| Compound | System | Method | Remark | Result |
|---|---|---|---|---|
| isolated neutral La–Pb diatomic system | lowest electronic state found, head-on collision, by centre-of-mass energy | scalar-relativistic PBE0 | not checked against measurements | distance of closest approach (at 300 eV) 1.055 Å; distance of closest approach (at 1000 eV) 0.791 Å; distance of closest approach (at 3000 eV) 0.582 Å |
| an isolated pair of neutral Ni atoms | lowest electronic state found, head-on collision, by centre-of-mass energy | scalar-relativistic CCSD(T) | not checked against measurements; a point of its curve is missing; less sure, as one determinant describes the pair poorly | distance of closest approach (at 1 eV) 1.652 Å |